Simulation summary

Bi2Cu2HfO4S2 (space group I4/mmm) was studied in r2SCAN meta-GGA, where its in-plane electron effective mass m*ab equals 0.24 mₑ and its me* along c equals 0.56 mₑ.
Within r2SCAN+rVV10, NaLiCu2I4 (space group I-42m) is found to have an in-plane electron effective mass m*ab of 0.26 mₑ and a me* along c of 0.29 mₑ.
Within r2SCAN+rVV10, monoclinic manganese scandium indium selenide MnScInSe₃ (space group #11) is found to have a conduction-band effective mass at 13° from the c axis of 0.80 mₑ, an effective mass of electrons along the crystallographic b axis of 0.84 mₑ and a CB effective mass me* at 13° from the a* direction of 1.4 mₑ.
triclinic As2 Ca1 S4 (space group #1) was studied in r2SCAN+rVV10, where its electron effective mass at 5° from the a axis equals 0.14 mₑ, its effective electron mass at 6° to the b* axis equals 1.1 mₑ and its effective mass of electrons at an angle of 10° to the normal of the ab plane equals 2.0 mₑ.